{"compound": "amorphous In-Zn-O with In:Zn = 2:1", "system": "O atom (bonded to 1 In and 3 Zn; 2.84 Å from the defect) at interstitial H (charge +1; as a hydroxyl; nearest metals Zn at 2.4 Å, In at 2.6 Å, In at 2.7 Å, In at 2.7 Å and Zn at 3.0 Å)", "method": "r2SCAN", "remark": "such values missed their lab check; a learned potential made the glass; includes a lasting rearrangement of the glass", "quadrupole coupling C_Q of ¹⁷O [MHz]": 4.70, "field-gradient asymmetry η": 0.36}
{"compound": "low-density amorphous InGaZnO4 (5.53 g/cm³)", "system": "O atom (bonded to 1 In, 1 Ga and 1 Zn; 2.77 Å from the defect) at an O vacancy with one H 3.2 Å away (charge -1; as H on metal; the missing O was bonded to 3 In and 1 Ga; the metals nearest to the vacant site are Zn at 1.4 Å, In at 1.8 Å, In at 2.3 Å, Ga at 3.0 Å and Ga at 3.5 Å)", "method": "HSE06 on r2SCAN geometries", "remark": "such values missed their lab check; a learned potential made the glass; metals trap two of the electrons, and in HSE06 such forms are almost never as stable as charge +1; includes a lasting rearrangement of the glass; the sign means little, as η is near 1", "quadrupole coupling C_Q of ¹⁷O [MHz]": -5.34}